Simulation summary

* Sc$_4$Co$_3$Cu [P4/mmm]: DFT-PBEsol electronic DOS in a window of about ±0.4 eV centered on the Fermi energy 0.627 states/eV per atom, spin polarization near the Fermi level 1.17 %, highest spin magnetic moment among all atomic sites 0.201 μ_B
* Mg$_3$Tl$_4$Al$_2$ [C2/m]: DFT-PBEsol electronic DOS in a window of about ±0.4 eV centered on the Fermi energy 0.402 states/eV per atom